(100)-oriented orthorhombic Al1 As3 Ga1 In1 surface (Imm2), 8.2 Å thin film | PBE+rVV10L | ionization potential 5.00 eV
boron nitride (BN), Ge substitutional on B in a sheet, substitution level 1/16 | PBE (remark: doubtful) | ionization potential 5.00 eV